First-principles data

Within DFT-PBE, cubic ZrMg$_{4}$N$_{4}$ (space group P$\bar{4}$3m, cubic) (+1.5% biaxial strain parallel to (001), zero out-of-plane strain) (remark: without LO-TO splitting) is found to have a highest-frequency Γ mode without LO–TO splitting of 619 cm^-1.